| crystal | space group | case | theory | remark | result |
|---|---|---|---|---|---|
| amorphous SiO2 with 4.1 OH per nm² | - | reaction O-H* + Ru(acac)2(CO)2 → O-Ru(acac)(CO)2* + Hacac (Ru(acac)2(CO)2 = bis(acetylacetonato)dicarbonylruthenium) at a full inhibitor layer of acetic acid (bound by AcOH + OH* → C2H3O2* + H2O; 3.4 per nm²), 1.45 nm² cell, gas at 10 Pa | transition-state theory on r2SCAN+rVV10 | not checked against measurements; crowded by its periodic images; from a constrained structure, not a true saddle; one patch of a glass that a learned potential made; other bonds change too; the slab has a lower form; with estimated vibrations | log₁₀ of the Arrhenius prefactor for the surface reaction starting from the adsorbed state, in s⁻¹, at 250 °C 10.7; log10 of the forward rate constant from the adsorbed state (s⁻¹) at 250 °C -10.5 |
| dimerized Si0.5Ge0.5(100) with OH at the Si end and H at the Ge end of each dimer, on alternating sides of the row | - | etch step (*Ge)(*GeH)(*Si)Si(OH) + H2O(g) + H2O(g) → (*Ge)(*Si)Si(OH)2 + *GeH2 + H2O(g) (H2O breaking the Si-Ge dimer bond, with a second H2O as the proton's relay), at the Si that starts bonded to O at 1.66, Si at 2.36, Ge at 2.40 and Ge at 2.46 Å, whose 2.46 Å bond breaks, 1.22 nm² cell | r2SCAN+rVV10 | one random arrangement of the alloy; so low a frequency is only rough | lower limit of the transition-state imaginary vibrational frequency 130 1/cm |
| Bi adatom on a freestanding 2H-WSe2 monolayer | - | - | hybrid DFT (HSE06) | the carrier is lower when delocalised; such values missed their lab check | (-1/0) acceptor level above the valence band 2.39 eV; (-1/0) acceptor level below the conduction band -0.31 eV; (0/-1) charge transition level relative to the vacuum level -3.08 eV |
| non-crystalline InGaZnO4 formed by cooling at 270 kelvin per picosecond | - | O atom (bonded to 1 In, 1 Ga and 1 Zn at 1.83 to 2.08 Å), defect-free, quenched sample 1 | r2SCAN with semicore states | such values missed their lab check; a learned potential made the glass | electric quadrupole coupling constant C_Q of the O-17 nucleus 4.80 MHz |
| C2H4 adsorbed on Si-terminated C49-TiSi2(021) (axes a < c < b) | - | - | r2SCAN+rVV10//rev-vdW-DF2 | the same calculation in rev-vdW-DF2 missed its lab check on binding energies | harmonic-oscillator adsorption free energy at 10 Pa, 200 °C -0.17 eV; harmonic-oscillator adsorption free energy at 10 Pa, 300 °C 0.09 eV; harmonic-oscillator adsorption free energy at 10 Pa, 400 °C 0.34 eV |
| Cl at the coherent twin boundary of a Σ3 (111)[1-10] symmetric tilt bicrystal of fcc Ir | - | substituting for Ir, 1.3 solute atoms per nm² | PBEsol + spin-orbit coupling + Landauer transport | the same calculation in r2SCAN missed its lab check on pure metals' clean boundaries; may not be converged | RA_doped − RA_clean 0.105 fΩ m²; area-specific resistance 0.243 fΩ m²; mean electron reflection probability 30.6 %; Landauer–Büttiker conductance per unit area 1.259 ×10¹⁵ S/m² |
| bare Mo(110) | - | surface Mo atom (bonded to 10 Mo, and to O of the adsorbate; 0.1 Å above the adsorbate-free surface's top heavy atom; one of 2 alike) beside intact adsorbed CoCp(CO)2, coverage 0.89 per nm² | r2SCAN on r2SCAN+rVV10 geometries | - | initial-state Bader charge of Mo (no core hole) 0.21 e; Bader charge of Mo with the core hole (hole charge included) -0.21 e |
| AlN | No. 186 | N PKA, wurtzite structure, bonded to 4 Al, 192-atom cell at 0 K, kicked along [-0.79 -0.21 1 -0.34], 40° from pointing at a bonded neighbour, on a line that passes 1.2 Å from the Al atom 1.5 Å ahead | r2SCAN molecular dynamics | - | maximum displacement of the primary knock-on atom after a recoil of 29.7 eV 3.39 Å |
| wz-AlN with a cation-site Gd concentration of 8.33% | - | (0001) film at 0% biaxial strain, one quasi-random Al44Gd4N48 cell | r2SCAN+rVV10 | - | effective coordination number of Al 4.0; mean interatomic distance from Al to its bonded neighbors 1.900 Å; effective coordination number of Gd 4.1; mean interatomic distance from Gd to its bonded neighbors 2.219 Å; effective coordination number of N 3.8; mean interatomic distance from N to its bonded neighbors 1.907 Å |
| amorphous oxide with a metal composition of In:Ga:Zn = 3:1:2 | - | Zn atom (bonded to 4 O; 2.62 Å from the defect) at interstitial H (charge -1; as a hydroxyl; nearest metals Zn at 2.5 Å, Ga at 2.6 Å, Zn at 2.6 Å, Zn at 2.6 Å and In at 2.7 Å) | DFT (r2SCAN) | such values missed their lab check; a learned potential made the glass; it may ionize in a larger cell; metals trap two of the electrons, and in HSE06 such forms are almost never as stable as charge +1; includes a lasting rearrangement of the glass | electric quadrupole interaction constant C_Q(⁶⁷Zn) 16.5 MHz; asymmetry parameter of the nuclear quadrupole interaction 0.69 |
| amorphous In-Zn oxide (In:Zn = 1:5) | - | O atom (bonded to 3 In and 2 Zn; to 2 In and 2 Zn without the defect; 2.45 Å from the defect) at interstitial H (charge -1; as H on metal; nearest metals Zn at 1.7 Å, Zn at 1.9 Å, In at 2.5 Å, Zn at 2.6 Å and Zn at 2.7 Å) | LAK on r2SCAN geometries | such values missed their lab check; a learned potential made the glass; usually not the lowest form at this charge; the sign means little, as η is near 1 | electric quadrupole coupling constant C_Q of the O-17 nucleus 2.38 MHz |
| the second transition state in the aqueous oxidation of the Si-H bond of SiH-H on an edge of a ten-atom cage cut from silicon and capped with H, as on a (100) face (a cluster model of silicon) by HO2⁻ | - | 3 further explicit waters, etchant at 1 mol/L, multistep oxidation; at this point: H-O forms, Si-H breaks, O-O breaks and H transfer | B3LYP-D4/C-PCM | - | silicon–hydrogen separation along the bond to the leaving group 1.623 Å; absolute value of the imaginary frequency 655 1/cm |
| gas-phase dissociative ionization e⁻ + PhPO3H2 → Ph⁺ + PO(OH)2 + 2 e⁻ | - | parent molecule: phenylphosphonic acid | r2SCAN-D4//ωB97X-D3(BJ) | not checked against measurements | thermochemical threshold at 0 K 12.22 eV |
| SnH4/hydroxylated α-Al2O3(0001), bridging OH density 15.3 nm⁻² | - | coverage 0.73 per nm², intact | ωB97M-V//r2SCAN+rVV10 | not checked against measurements | adsorption energy, negative when adsorption is favourable -0.43 eV |
| monoclinic HfO2 | P21/c | interstitial Ru, charge +2, spin 1, about Ci symmetry, nucleus: Hf with 7 O at 2.03 to 2.23 Å, 3.8 Å from the atom with the most spin, mean of 2 alike | PBEsol on HSE06 geometries | hardly checked against measurements for such a metal; the ground state is unsure; the isotropic part lacks core polarization | Hf-177 isotropic HFCC 4.85 MHz; b(¹⁷⁷Hf) in A∥ = a + 2b 0.57 MHz |
| gaseous Sn(C5Me5)2 | - | - | ωB97M-V//PBE0-D3(BJ) | - | electronic ground-state spin multiplicity 1 |